We ran r2SCAN+rVV10 on a free-standing (101) slab of tetragonal (P42/nmc) ZrO2 with 6 cation layers (indexing cell: 3.6 × 3.6 × 5.2 Å, surfaces: bare, defects per 45 Å² cell: 2 Dy_Zr and 1 V_O, dopant position: second cation layer) (remark: not checked against measurements) and found that its average effective coordination number of Dy is 7.6, its average nearest-neighbor bond length of Dy is 2.322 Å, its average q_Bader(Dy) is 2.13 e, its Dy–Dy nearest-neighbour separation is 3.63 Å, its shortest Dy–vacancy distance d(Dy–V_O) is 4.05 Å and its avg. bond-vector change (far from dopants) is 0.03 Å.